DFT results

At the CCSD(T)//ωB97X-D3(BJ) level, the gas-phase dissociation AsHMe2 → AsMe2 + H (remark: not checked against measurements) shows a ΔE_diss(0 K) of 3.06 eV.

According to LC-ωPBE-D3(BJ)/SMD//B3LYP-D4, Zn–O scission by OH⁻(aq) in a cluster model of In, Ga, Zn or Sn oxide such as IGZO or ITO (Zn(OH)(H₂O)₂–OZn(OH)(H₂O)₂) (explicit solvation by 3 extra waters, 1 molar etchant, hydrolytic mechanism) (remark: this method missed its lab check; the change with temperature is unreliable; the metal has fewer neighbors than in many solids, so may react far more easily than its film; the metal may hold too few waters; ωB97M-V's barriers on metals are below measured ones; forms with a further bridge, which can be much lower, were left out) has a log10 of the pseudo-first-order Eyring rate constant per bond in s⁻¹ at 80 °C and 1 mol/L etchant of 6.1.

At the B2GP-PLYP-D3(BJ)//ωB97X-D3(BJ) level, the gas-phase dissociative ionization e⁻ + SiH3(tBu) → SiH2(tBu) + H⁺ + 2 e⁻ (remark: not checked against measurements) shows a 0 K thermochemical threshold energy of 17.42 eV.

According to RPBE//rev-vdW-DF2, the reaction Ru(C2H5)Cp(CO)2* → Ru(C2H4)Cp(CO)2* + H* on Ru(0001) (remark: this method puts whole depositions too far uphill) has a reaction energy at infinite separation of the adsorbed species of -1.01 eV.

According to rev-vdW-DF2, the reaction SiH4* → SiH3* + H* on Si-terminated CoSi2(111) precovered with 3.6 CO per nm² (1.12 nm² surface supercell) (remark: not checked against measurements) has a reaction energy at infinite separation of the adsorbed species of -0.47 eV.

At the ωB97X-D3(BJ) level, gaseous NF2Br⁺ (doublet, cation of: bromodifluoroamine) shows a center–ligand internuclear distance R(N–F) of 1.297 Å, an interatomic distance d(N-Br) of 1.806 Å, a bond angle ∠(Br–N–F) of 119 ° and a ∠F–N–F of 110 °.

At the r²SCAN+rVV10//rev-vdW-DF2 level, the reaction Co(cyclo[CCHCHCHCH])(Cp)* → Co(Cp)* + cyclo[CCHCHCHCH]* on Co(0001) (remark: this method puts whole depositions too far uphill; its magnetic state may differ from rev-vdW-DF2's) shows a reaction energy at infinite separation of the adsorbed species of 0.78 eV.

According to a collision-limit estimate on CCSD(T)//PBE0-D3(BJ), the gas-phase reaction BiH2(NHMe) → BiH2 + NHMe (remark: not checked against measurements) has a log10 of the upper-bound first-order rate constant (s⁻¹) in the high-pressure limit at 200 °C of -2.7, a log10 of the upper-bound first-order rate constant (s⁻¹) in the high-pressure limit at 300 °C of 0.9 and a log10 of the upper-bound first-order rate constant (s⁻¹) in the high-pressure limit at 400 °C of 3.4.